Computed values

Formula, Space group, Case, measured, Theory, Result
ordered W0.25Mo0.75Se2, Pmm2, "neutral Vac_Se (site 1 of 4), 24 atoms per supercell", -, PBE+D3(BJ), mean outward shift of the defect site's first shell of neighbours -0.046 Å; largest shift of a host atom 0.056 Å
orthorhombic Ni3Sb, -, -, formation enthalpy = -75.3 kJ/mol (δ), PET-OMat-S (machine-learned potential), formation energy -0.13 eV/atom
Ag2Ga2TeSe3, Fmm2, "Zn_Ga, on 1 of 8 sublattice sites", -, r2SCAN, lattice constant a 7.895 Å; lattice constant b 8.233 Å; lattice constant c 12.83 Å; mean distance from the doped site to its 4 nearest neighbours 2.505 Å; change in volume per atom -0.503 %
ordered Sc0.75Al0.25N(010) slab, C2/m, 4.6 Å thin film, -, PBEsol, ionization potential 3.63 eV